Simulation summary

Calculations on Ga(CH3)3* on clean ZrN(100) (coverage 0.73 per nm², intact) with rev-vdW-DF2 yield a shortest adsorbate–surface Ga–N distance of 2.08 angstrom.